DFT results

Compound & System & Functional & Remark & Result \\
\hline
amorphous HfO2 with 6.7 OH per nm² & reaction Hf(NMe2)4 → HfC8H24N4(H)* (in which the surface's O-H bond parts, with what it took from the surface in brackets; Hf(NMe2)4 = tetrakis(dimethylamido)hafnium) at a full inhibitor layer of p-toluidine (bound by toluidine + OH* → C7H8N* + H2O; 4.2 per nm²), 1.19 nm² cell & r²SCAN+rVV10 & not checked against measurements; a product has no bond to the surface, and might desorb; one patch of a glass that a learned potential made; other bonds change too & ΔE, separated reactants → adsorbed products 0.62 eV \\
bare TiN(100) & reaction Ru(tmm)(CO)3 → Ru(tmm)(CO)2* + CO* (Ru(tmm)(CO)3 = tricarbonyl(trimethylenemethane)ruthenium) at a full inhibitor layer of diethyl sulfide (bound by Et2S → C2H5S* + C2H5*; 2.2 per nm²), 1.78 nm² cell & optB88-vdW//r²SCAN+rVV10 & not checked against measurements; a higher saddle may lie on the way; an unconfirmed saddle; other bonds change too & ΔE$_{TS}$ (vs. separated reactants) 0.93 eV; activation barrier from the adsorbed state 1.98 eV; ΔE‡ shift of the TS level by the inhibitor (inhibited − uninhibited, best site on each) 1.50 eV \\
pristine Ru(10$\bar{1}$0) & reaction Hf(NMe2)4 → C8H23HfN4* + H* (by C-H scission; Hf(NMe2)4 = tetrakis(dimethylamido)hafnium) at a full inhibitor layer of (dimethylamino)trimethylsilane (bound by SiMe3(NMe2) → SiC5H14N* + ½ H2; 2.2 per nm²), less one molecule per cell,, lateral cell area: 0.92 nm² & optB88-vdW//r²SCAN+rVV10 & not checked against measurements; crowded by its periodic images; its electronic state is in doubt; r2SCAN+rVV10's magnetism here may be an artefact & activation barrier from the adsorbed state 0.59 eV \\
amorphous SiO2 with 4.1 OH per nm² & reaction [C4H12NSi]* + Mo(PhEt)2 → [C4H12NSi]Mo(PhEt)* + PhEt (Mo(PhEt)2 = bis(ethylbenzene)molybdenum) at a full inhibitor layer of bis(dimethylamino)dimethylsilane (bound by SiMe2(NMe2)2 + H* → SiC4H12N* + C2H7N; 2.1 per nm²), 1.45 nm² cell, gas at 10 Pa & transition-state theory on r²SCAN+rVV10 & not checked against measurements; from a constrained structure, not a true saddle; one patch of a glass that a learned potential made; the slab has a lower form; with estimated vibrations & log10 of the site-normalised net rate (s⁻¹) at 250 °C, parallel reactions not considered -14.4 \\
pristine W(110) & reaction [C6H6N]* + ZrCl4 → Cl* + [C6H6N]ZrCl3* at a full inhibitor layer of aniline (bound by aniline → C6H6N* + ½ H2; 2.7 per nm²), 1.48 nm² surface unit cell, gas-phase pressure of 10 Pa & transition-state theory on r²SCAN+rVV10 & not checked against measurements; from a constrained structure, not a true saddle; the product can fall back, so it assumes a further step that takes 1 s; with estimated vibrations & log10 of the site-normalised net rate (s⁻¹) at 150 °C, parallel reactions not considered 1.7; log10 of the site-normalised net rate (s⁻¹) at 250 °C, parallel reactions not considered -1.3; log10 of the site-normalised net rate (s⁻¹) at 350 °C, parallel reactions not considered -3.3 \\